Within LDA, a Ni_Si center (site 2 of 3) in beta′-Mg9Si5 (1 in 10) is found to have a substitution energy of 0.5 eV.